Compound & Case & Theory & Remark & Energy relative to AbbA BaC stacking [meV per unit cell] & Interlayer spacing between the facing atomic planes [Å] & Electrostatic potential step (vacuum above minus below) [mV] \\
\hline
PtSSe (S-Pt-Se from the top) on GaS in the AbbA AcB stacking & sites labeled bottom to top, uppercase for anions and lowercase for cations, strained to the same lattice parameter & LDA & not checked against measurements & 57.09 & 3.728 & -744.5 \\